First-principles data

With RPBE, we obtain for intergranular diffusion of B along the Σ5 (210)[001] symmetrical tilt boundary in fcc Ir (remark: the same calculation in r2SCAN missed its lab check) an activation energy for diffusion along [001] (including any defect formation energy) of 1.46 eV, an activation energy for diffusion along [1$\bar{2}$0] (including any defect formation energy) of 1.89 eV, a minimum activation energy over directions, referenced to bulk diffusion of -0.80 eV and a Q$_{gb}$,min − Q$_{bulk}$ + E$_{seg}$ of -2.48 eV. With DFT-PBEsol, we obtain for grain-boundary diffusion of Y along the (10$\bar{1}$1)[1$\bar{2}$10] symmetric tilt boundary of hcp Ru (remark: the same calculation in r2SCAN missed its lab check) an activation energy for diffusion along [1$\bar{2}$10] (including any defect formation energy) of 3.71 eV, an activation energy for diffusion along [10$\bar{1}$$\bar{2}$] (including any defect formation energy) of 4.47 eV, a minimum activation energy over directions, referenced to bulk diffusion of -0.89 eV and a Q$_{gb}$,min − Q$_{bulk}$ + E$_{seg}$ of -1.68 eV.